Simulation summary

tetragonal Fe2B (I4/mcm), dilute Y solute on Fe's site; DFT (r2SCAN) (remark: with a chemical potential of -0.19 eV for the replaced atom); heat of solution from its element: 3.32 eV
monoclinic Nb<sub>6</sub>C<sub>5</sub>, Al in dilute solid solution; DFT (r2SCAN) (remark: it replaces Nb; with a chemical potential of -1.28 eV for the replaced atom); heat of solution from its element: 0.82 eV
hexagonal MoP, Y in dilute solid solution; DFT (r2SCAN) (remark: it replaces Mo; with a chemical potential of -1.16 eV for the replaced atom); heat of solution from its element: -0.67 eV
GdRu2SiC (Cmcm), dilute Cu solute; DFT (r2SCAN) (remark: it replaces Ru; with a chemical potential of -0.44 eV for the replaced atom); heat of solution from its element: 0.38 eV
TaPd (P4/nmm), Sn in dilute solid solution; DFT (r2SCAN) (remark: it replaces Ta; with a chemical potential of -0.13 eV for the replaced atom); heat of solution from its element: -0.06 eV
SrAg<sub>4</sub>Sb<sub>2</sub> (R-3m), Sn in dilute solid solution; DFT (r2SCAN) (remark: it replaces Sb; with a chemical potential of 0.0 eV for the replaced atom); heat of solution from its element: 0.45 eV
cubic NbN, Al in dilute solid solution; DFT (r2SCAN) (remark: it replaces Nb; with a chemical potential of -0.69 eV for the replaced atom); heat of solution from its element: -1.18 eV
ZrPtSi (Pnma), dilute Ni solute; DFT (r2SCAN) (remark: it replaces Pt; with a chemical potential of -1.75 eV for the replaced atom); heat of solution from its element: -0.82 eV
Nb, Cu in dilute solid solution; DFT (r2SCAN) (remark: it replaces Nb); heat of solution from its element: 0.47 eV; heat of solution at saturation: 0.50 eV; change of volume: -5.9 Å³ per solute atom; strongest binding with a neighbouring vacancy: 0.43 eV
α-Ta<sub>2</sub>C (P-3m1), Pt in dilute solid solution; DFT (r2SCAN) (remark: it replaces Ta; with a chemical potential of -0.64 eV for the replaced atom); heat of solution from its element: 1.69 eV
B2 CoAl, Ge in dilute solid solution; DFT (r2SCAN) (remark: it replaces Al; with a chemical potential of -1.07 eV for the replaced atom); heat of solution from its element: -0.01 eV
SrPtGe (P2<sub>1</sub>3), S in dilute solid solution; DFT (r2SCAN) (remark: it replaces Ge; with a chemical potential of -1.19 eV for the replaced atom); heat of solution from its element: -1.59 eV
C54 TiSi2 (Fddd), dilute As solute; DFT (r2SCAN) (remark: it replaces Si; with a chemical potential of 0.0 eV for the replaced atom); heat of solution from its element: -0.08 eV
ZrPtGe (Pnma), Ga in dilute solid solution; DFT (r2SCAN) (remark: it replaces Ge; with a chemical potential of -0.78 eV for the replaced atom); heat of solution from its element: -0.63 eV
YSi2 (P6/mmm), dilute Mg solute; DFT (r2SCAN) (remark: it replaces Si; with a chemical potential of 0.0 eV for the replaced atom); heat of solution from its element: 0.10 eV
Ti5Si3 (P63/mcm), dilute Al solute; DFT (r2SCAN) (remark: it replaces Si; with a chemical potential of -2.13 eV for the replaced atom); heat of solution from its element: -0.76 eV
Pd<sub>4</sub>S (P-42<sub>1</sub>c), dilute Mg-for-Pd substitution; DFT (r2SCAN) (remark: with a chemical potential of -0.01 eV for the replaced atom); heat of solution from its element: -1.59 eV
Heusler Co<sub>2</sub>FeSi, As in dilute solid solution; DFT (r2SCAN) (remark: it replaces Si; with a chemical potential of -1.23 eV for the replaced atom); heat of solution from its element: 0.36 eV
CsCl-type NiAl, Si in dilute solid solution; DFT (r2SCAN) (remark: it replaces Al; with a chemical potential of -1.14 eV for the replaced atom); heat of solution from its element: -0.76 eV
Cu<sub>2</sub>GeS<sub>3</sub> (Imm2), Co in dilute solid solution; DFT (r2SCAN) (remark: it replaces Ge; with a chemical potential of 0.0 eV for the replaced atom); heat of solution from its element: -0.25 eV
tetragonal Mo<sub>2</sub>N, In in dilute solid solution; DFT (r2SCAN) (remark: it replaces Mo; with a chemical potential of 0.0 eV for the replaced atom); heat of solution from its element: 1.64 eV
hexagonal ZrP (P6<sub>3</sub>/mmc), As in dilute solid solution; DFT (r2SCAN) (remark: it replaces P; with a chemical potential of -2.41 eV for the replaced atom); heat of solution from its element: -2.14 eV
Ti<sub>2</sub>AlC MAX phase, Nb in dilute solid solution; DFT (r2SCAN) (remark: it replaces Ti; with a chemical potential of -0.66 eV for the replaced atom); heat of solution from its element: -0.37 eV
Hf<sub>2</sub>Ga (I4/mcm), Cr in dilute solid solution; DFT (r2SCAN) (remark: it replaces Ga; with a chemical potential of -1.4 eV for the replaced atom); heat of solution from its element: 0.68 eV
Nb<sub>2</sub>B<sub>3</sub> (Cmcm), S in dilute solid solution; DFT (r2SCAN) (remark: it replaces Nb; with a chemical potential of -1.39 eV for the replaced atom); heat of solution from its element: 2.64 eV
Zr<sub>3</sub>Te (I-4), Bi in dilute solid solution; DFT (r2SCAN) (remark: it replaces Te; with a chemical potential of -2.31 eV for the replaced atom); heat of solution from its element: -1.29 eV
HgTe (F-43m), dilute Mn solute; r2SCAN+rVV10 (remark: it replaces Hg; with a chemical potential of -0.32 eV for the replaced atom); heat of solution from its element: -1.01 eV
ZrRhSn (P-62c), Ir in dilute solid solution; DFT (r2SCAN) (remark: it replaces Rh; with a chemical potential of -1.32 eV for the replaced atom); heat of solution from its element: -1.41 eV
cubic antiperovskite Ba<sub>3</sub>SnO, Ti in dilute solid solution; r2SCAN+rVV10 (remark: it replaces Ba; with a chemical potential of -0.97 eV for the replaced atom); heat of solution from its element: 0.95 eV
DyNi2Ga3 (P6/mmm, No. 191), dilute solid solution of manganese; DFT (r2SCAN) (remark: it replaces Ga; with a chemical potential of -0.51 eV for the replaced atom); heat of solution from its element: -0.16 eV
NiPt<sub>3</sub>Si<sub>4</sub> (P2<sub>1</sub>/m), Ir in dilute solid solution; DFT (r2SCAN) (remark: it replaces Ni; with a chemical potential of -0.9 eV for the replaced atom); heat of solution from its element: -1.78 eV
LaScSb (I4/mmm), dilute Si solute; r2SCAN+rVV10 (remark: it replaces Sb; with a chemical potential of -3.01 eV for the replaced atom); heat of solution from its element: -1.95 eV